Calculated properties

Formula & Case & Method & Remark & Mean initial-state ΔE$_{B}$(O 1s) relative to the same atoms with no defect [eV] \\
\hline
amorphous InGaZnO4 & 11 non-hydroxyl O atoms (those within 4 Å of the defect) at interstitial H (charge -1; as a hydroxyl; nearest metals In at 2.5 Å, Ga at 2.6 Å, Ga at 2.7 Å, In at 2.8 Å and Ga at 2.9 Å) & r²SCAN & not checked against measurements; a learned potential made the glass; metals trap two of the electrons, and in HSE06 such forms are almost never as stable as charge +1; without the cell's charged background, about 0.2 eV higher per unit of positive charge & 0.02 \\